Simulation summary

DD-RSH-CAM predicts that N vacancy in ScAlN2 (Pmc21) (site 2a at 0 0.18 0.56) has a charge-state transition level (2+/3+) referenced to the VBM of 1.09 eV, a charge-state transition level (2+/3+) under the CBM of 3.61 eV, a charge-state transition level (1+/2+) referenced to the VBM of 1.67 eV, a charge-state transition level (1+/2+) under the CBM of 3.02 eV, a charge-state transition level (0/1+) referenced to the VBM of 3.25 eV and a charge-state transition level (0/1+) under the CBM of 1.45 eV.
r²SCAN+rVV10 with HSE06 band edges gives Mn on the Ga site in ordered GaSb0.75As0.25 (No. 121) a charge-state transition level (1-/0) referenced to the VBM of 0.20 eV and a charge-state transition level (1-/0) under the CBM of 0.67 eV.
DFT-HSE06 predicts that a P antisite on the Sn site in chalcopyrite-type ZnSnP2 has a charge-state transition level (0/1+) referenced to the VBM of 1.44 eV and a charge-state transition level (0/1+) under the CBM of 0.24 eV.
DFT-HSE06 predicts that O on S's site in AuAsOS (P21) (site 2a at 0.22 0.2 0.81) has a charge-state transition level (2-/0) referenced to the VBM of 2.30 eV and a charge-state transition level (2-/0) under the CBM of 0.57 eV.
r²SCAN with HSE06 band edges gives Al on the Zn site in BaZnAsF (No. 129) a charge-state transition level (0/1+) referenced to the VBM of 0.99 eV and a charge-state transition level (0/1+) under the CBM of 0.01 eV.
DFT-HSE06 predicts that Zn on the Ga site adjacent to a F interstitial in wurtzite GaN (No. 186) (remark: Zn_Ga–F_i can rearrange into a lower defect) has a charge-state transition level (1-/0) referenced to the VBM of 1.31 eV, a charge-state transition level (1-/0) under the CBM of 1.89 eV, a charge-state transition level (2-/1-) referenced to the VBM of 1.45 eV and a charge-state transition level (2-/1-) under the CBM of 1.75 eV.
r²SCAN+rVV10 with HSE06 band edges gives a native Te interstitial in ordered Mg0.25Cd0.75Te (No. 215) a charge-state transition level (1+/2+) referenced to the VBM of 0.27 eV, a charge-state transition level (1+/2+) under the CBM of 1.72 eV, a charge-state transition level (0/1+) referenced to the VBM of 0.33 eV and a charge-state transition level (0/1+) under the CBM of 1.67 eV.
DFT-HSE06 gives Si on the N site in 4H-AlN (Wyck. 2a, frac. coords. 0 0 0.31) (remark: further charges may be stable) a charge-state transition level (1-/0) referenced to the VBM of 2.98 eV and a charge-state transition level (1-/0) under the CBM of 2.33 eV.
DFT-HSE06 gives a H interstitial in ZnBe3Se4 (No. 215) a charge-state transition level (1-/1+) referenced to the VBM of 1.55 eV and a charge-state transition level (1-/1+) under the CBM of 2.01 eV.
DFT-HSE06 predicts that Mo on the vanadium site in SrV2O6 (No. 12) (remark: The perfect crystal gains by a distortion that a defect or a carrier set off in another calculation, so it is probably unstable at 0 K, and these numbers are for the undistorted form) has a charge-state transition level (0/1+) referenced to the VBM of 3.02 eV and a charge-state transition level (0/1+) under the CBM of 0.98 eV.
DFT-HSE06 predicts that Cr on the Ga site in monoclinic GaAlO3 has a charge-state transition level (1+/2+) referenced to the VBM of 0.50 eV, a charge-state transition level (1+/2+) under the CBM of 4.69 eV, a charge-state transition level (0/1+) referenced to the VBM of 2.44 eV, a charge-state transition level (0/1+) under the CBM of 2.75 eV, a charge-state transition level (1-/0) referenced to the VBM of 4.29 eV and a charge-state transition level (1-/0) under the CBM of 0.89 eV.
DFT-HSE06 gives Zn on the Cu site in AgCu2PSe4 (No. 121) (remark: further charges may be stable) a charge-state transition level (0/1+) referenced to the VBM of 1.24 eV and a charge-state transition level (0/1+) under the CBM of 0.01 eV.
r²SCAN with HSE06 band edges predicts that Sb on the Sn site in Mg2SnS4 (No. 62) has a charge-state transition level (0/1+) referenced to the VBM of 1.92 eV, a charge-state transition level (0/1+) under the CBM of 1.32 eV, a charge-state transition level (1-/0) referenced to the VBM of 2.25 eV and a charge-state transition level (1-/0) under the CBM of 0.99 eV.
r²SCAN with HSE06 band edges gives interstitial H in 10H-SiC (P3m1) a charge-state transition level (1-/1+) referenced to the VBM of 1.85 eV and a charge-state transition level (1-/1+) under the CBM of 1.05 eV.
r²SCAN with HSE06 band edges gives Al on Mg's site in MgZn3O4 (Cm) a charge-state transition level (0/1+) referenced to the VBM of 3.02 eV and a charge-state transition level (0/1+) under the CBM of 0.05 eV.
DFT-r2SCAN gives N on C's site next to interstitial C in C (Fd-3m) a charge-state transition level (0/1+) referenced to the VBM of 0.24 eV and a charge-state transition level (1-/0) referenced to the VBM of 3.49 eV.
r²SCAN with HSE06 band edges gives the Si vacancy in BaZn2Si2O7 (No. 63) a charge-state transition level (1+/2+) referenced to the VBM of 0.87 eV, a charge-state transition level (1+/2+) under the CBM of 4.40 eV, a charge-state transition level (0/1+) referenced to the VBM of 1.84 eV, a charge-state transition level (0/1+) under the CBM of 3.43 eV, a charge-state transition level (1-/0) referenced to the VBM of 2.63 eV and a charge-state transition level (1-/0) under the CBM of 2.64 eV.
DFT-HSE06 gives the S vacancy in ordered ZnSe0.5S0.5 (No. 156) a charge-state transition level (0/2+) referenced to the VBM of 1.31 eV and a charge-state transition level (0/2+) under the CBM of 1.35 eV.
DFT-r2SCAN predicts that Si on the Sc site adjacent to the Sc vacancy in cubic Sc2O3 has a charge-state transition level (4-/2-) referenced to the VBM of 4.84 eV.
r²SCAN with HSE06 band edges gives Sn on the Bi site in Bi4Ta2O11 (No. 2) (atomic position 2i: 0.07, 0.05, 0.32) a charge-state transition level (1-/1+) referenced to the VBM of 1.69 eV and a charge-state transition level (1-/1+) under the CBM of 2.37 eV.
DFT-HSE06 predicts that Sr on the Ag site in Ag2CdSnSe2S2 (No. 42) has a charge-state transition level (0/1+) referenced to the VBM of 0.89 eV and a charge-state transition level (0/1+) under the CBM of 0.01 eV.
DFT-HSE06 predicts that the Ga vacancy in ordered Ga0.25Al0.75N (No. 6) has a charge-state transition level (3-/2-) referenced to the VBM of 3.03 eV and a charge-state transition level (3-/2-) under the CBM of 1.90 eV.
r²SCAN with HSE06 band edges gives Al on the Ti site in TiSn2O4 (No. 135) (remark: further charges may be stable) a charge-state transition level (1-/0) referenced to the VBM of 0.27 eV and a charge-state transition level (1-/0) under the CBM of 1.69 eV.
DD-RSH-CAM gives a H interstitial in Bi12SnO20 (No. 197) a charge-state transition level (1-/1+) referenced to the VBM of 3.59 eV and a charge-state transition level (1-/1+) under the CBM of 0.56 eV.